## KNa3H4 (space group Pm-3m, #221)
r2SCAN results
mixing energy relative to NaH and KH in the Fm-3m structure: 51.33 meV/atom